Calculated properties

Li2AgTaSe2S2 (Fmm2) was studied in DFT-HSE06, where its mean atomic volume equals 24 Å³ per atom.